DFT results

Calculations on RbNaTeCl$_6$ (space group #149) (uniaxial [1$\bar{1}$00] strain of -3.6%) with DFT (r2SCAN) yield an energy relative to the unstrained cell of 1.264 meV/atom and a uniaxial stress, positive in tension of -0.334 GPa.
With DFT (r2SCAN), we obtain for wurtzite CdS ((0001) plane strained biaxially by +4.5%) an energy relative to the unstrained cell of 27.26 meV/atom and a mean in-plane stress, positive in tension of 3.800 GPa.
Calculations on InGa$_2$Al$_3$Sb$_6$ (space group #156) ((11$\bar{2}$0) plane strained biaxially by -2%) with DFT (r2SCAN) yield an energy relative to the unstrained cell of 8.586 meV/atom and a mean in-plane stress, positive in tension of -2.315 GPa.
With DFT-PBEsol, we obtain for Mg$_2$CdZnO$_4$ (space group #8) (+1% biaxial (001) strain at constant perpendicular cell length) an energy relative to the unstrained cell of 2.014 meV/atom and a mean in-plane stress, positive in tension of 2.469 GPa.
With MACE-MPA-0 (machine-learned potential), we obtain for orthorhombic MgSiN$_2$ (space group #33) (uniaxial [100] strain of -1.2%) an energy relative to the unstrained cell of 1.131 meV/atom and a uniaxial stress, positive in tension of -2.762 GPa.
Calculations on Ag$_2$CdSnS$_4$ (space group #6) (uniaxial [100] strain of +4.5%) with DFT (LDA) yield an energy relative to the unstrained cell of 9.511 meV/atom and a uniaxial stress, positive in tension of 3.011 GPa.
With SevenNet-l3i5 (machine-learned potential), we obtain for LaAgMo$_2$O$_8$ (space group #82) (+3% biaxial (001) strain at constant perpendicular cell length) an energy relative to the unstrained cell of 11.34 meV/atom and a mean in-plane stress, positive in tension of 3.766 GPa.
Calculations on L12 Ag$_3$In (uniaxial [111] strain of -1%) with AM05 (remark: doubtful: the k-mesh, or the interpolation on it, may be too coarse) yield an energy relative to the unstrained cell of 0.235 meV/atom and a uniaxial stress, positive in tension of -0.637 GPa.
With DFT-PBEsol, we obtain for InGa$_3$P$_3$As (space group #38) (uniaxial [001] strain of +0.5%) an energy relative to the unstrained cell of 0.138 meV/atom and a uniaxial stress, positive in tension of 0.404 GPa.
Calculations on Cu2ZnSiS4 (space group Pc) (+1.5% biaxial strain in the (001) plane) with DFT (r2SCAN) yield an energy relative to the unstrained cell of 3.995 meV/atom and a mean in-plane stress, positive in tension of 2.358 GPa.
With DFT-PBEsol, we obtain for Mg$_3$Zn$_2$S$_3$Se$_2$ (space group #160) (-2.25% axial strain along [1$\bar{1}$00] at fixed cross-section) an energy relative to the unstrained cell of 3.489 meV/atom and a uniaxial stress, positive in tension of -2.222 GPa.
Calculations on Ga$_2$AlP$_2$As (space group #156) (+3.6% biaxial (0001) strain at constant perpendicular cell length) with GFN1-xTB (tight binding) yield an energy relative to the unstrained cell of 26.59 meV/atom and a mean in-plane stress, positive in tension of 4.874 GPa.
Calculations on SnSTe (space group #24) (-3% axial strain along [100] at fixed cross-section) with DFT-PBEsol yield an energy relative to the unstrained cell of 3.163 meV/atom and a uniaxial stress, positive in tension of -1.068 GPa.
Calculations on K2HgSiSe4 (space group I-42m) (+2.4% uniaxial strain along [001]) with PET-MAD-S 1.6 (machine-learned potential) yield an energy relative to the unstrained cell of 3.438 meV/atom and a uniaxial stress, positive in tension of 1.683 GPa.
With vdW-DF3-opt1, we obtain for BaAgAuF6 (space group C2) (+2.25% [001]/[010] shear strain) an energy relative to the unstrained cell of 0.040 meV/atom and a shear stress of 0.044 GPa.
Calculations on Be$_3$MgSeTe$_3$ (space group #160) (-2.4% axial strain along [0001] at fixed cross-section) with DFT-PBEsol yield an energy relative to the unstrained cell of 5.324 meV/atom and a uniaxial stress, positive in tension of -3.125 GPa.
Calculations on B6P2AsSb3 (space group P3m1) (-0.8% biaxial strain in the (10-10) plane) with DFT-PBEsol yield an energy relative to the unstrained cell of 1.887 meV/atom and a mean in-plane stress, positive in tension of -2.577 GPa.
Calculations on MoSSe (space group #8) ((100) plane strained biaxially by +1.5%) with CHGNet 0.3.0+D3(BJ) (machine-learned potential) yield an energy relative to the unstrained cell of 6.203 meV/atom and a mean in-plane stress, positive in tension of 3.367 GPa.
Calculations on In$_3$GaAsPSb$_2$ (space group #8) ((001) plane strained biaxially by -1.5%) with PET-OMAD-S (machine-learned potential) yield an energy relative to the unstrained cell of 3.281 meV/atom and a mean in-plane stress, positive in tension of -1.226 GPa.
With N12, we obtain for ScInS$_2$ (space group #194) ((0001) plane strained biaxially by -1.5%) an energy relative to the unstrained cell of 3.782 meV/atom and a mean in-plane stress, positive in tension of -1.714 GPa.
With DFT-PBEsol, we obtain for GaScIn2N4 (space group Cm) (+2% biaxial strain in the (100) plane, other dimensions held) an energy relative to the unstrained cell of 12.77 meV/atom and a mean in-plane stress, positive in tension of 8.470 GPa.
Calculations on InGa$_5$B$_2$Sb$_8$ (space group #160) (uniaxial [11$\bar{2}$0] strain of -3%) with MACE-MPA-0+D3(BJ) (machine-learned potential) yield an energy relative to the unstrained cell of 4.539 meV/atom and a uniaxial stress, positive in tension of -1.782 GPa.
With MACE-MPA-0 (machine-learned potential), we obtain for CoSi (space group Immm) (+3.38% shear strain between [010] and [001]) an energy relative to the unstrained cell of 4.755 meV/atom and a shear stress of 4.021 GPa.
With DFT (r2SCAN), we obtain for SnSiGe$_2$ (space group #25) (uniaxial [100] strain of -1.6%) an energy relative to the unstrained cell of 2.529 meV/atom and a uniaxial stress, positive in tension of -1.875 GPa.